BC2As [I-42d, tetragonal] / HISS / computed bandgap energy Eg from HISS 2.56 eV / computed excess of the smallest direct bandgap over the fundamental bandgap at the HISS level 0.00 eV
cadmium diphosphide [Cmc2_1, orthorhombic] / HISS / computed bandgap energy Eg from HISS 1.72 eV / computed excess of the smallest direct bandgap over the fundamental bandgap at the HISS level 0.17 eV [experiment: CdP2 (phase not stated): band gap 1.93 eV (approximate)]
Zn2Si2AsP3 [C2] / HISS / computed bandgap energy Eg from HISS 2.19 eV / computed excess of the smallest direct bandgap over the fundamental bandgap at the HISS level 0.00 eV
ZnAl3GeN5 [P222_1, orthorhombic] / HISS / computed bandgap energy Eg from HISS 4.64 eV / computed excess of the smallest direct bandgap over the fundamental bandgap at the HISS level 0.00 eV